Simulation summary

Ba₄Bi₂O [I4/mmm, no. 139] by r2SCAN + SOC (remark: The undoped crystal's own electrons and holes change the coefficient by 10 μV/K or more up to 10¹⁸ per cm³ at 600 K and up to 10¹⁹ at 900 K, and the second set's often at heavier doping and lower temperature too. Those values hang on the gap, and on giving electrons and holes the same relaxation time. r2SCAN usually makes a gap too narrow. HSE06 gives these bands a gap of 0.48 eV) => conductivity-to-relaxation-time ratio (undoped, a direction, 300 K) 0.0015 ×10¹⁸ per Ω m s, conductivity-to-relaxation-time ratio (undoped, a direction, 600 K) 0.12 ×10¹⁸ per Ω m s, conductivity-to-relaxation-time ratio (undoped, a direction, 900 K) 0.67 ×10¹⁸ per Ω m s, relaxation-time-normalized electrical conductivity of the undoped crystal parallel to the c axis at 300 K 0.00014 ×10¹⁸ per Ω m s, relaxation-time-normalized electrical conductivity of the undoped crystal parallel to the c axis at 600 K 0.013 ×10¹⁸ per Ω m s, relaxation-time-normalized electrical conductivity of the undoped crystal parallel to the c axis at 900 K 0.082 ×10¹⁸ per Ω m s
BaScSe2F [P4/mmm] by r2SCAN + SOC => Seebeck coefficient along a at zero doping and T = 600 K -157 μV K⁻¹, Seebeck coefficient along a at zero doping and T = 900 K -133 μV K⁻¹, c-axis Seebeck coefficient αc (undoped, T = 600 K) 236 μV K⁻¹, c-axis Seebeck coefficient αc (undoped, T = 900 K) 225 μV K⁻¹
Sr2Zn2O2TeS [P3m1] by r2SCAN => average phonon frequency of the Sr atoms 129 cm⁻¹, average phonon frequency of the Zn atoms 152 cm⁻¹, average phonon frequency of the O atoms 377 cm⁻¹, average phonon frequency of the Te atoms 111 cm⁻¹, average phonon frequency of the S atoms 207 cm⁻¹
La₆Mg₂₃P [Fm3̄m, no. 225] by r2SCAN => ρ(300 K) 110.0 μΩ-cm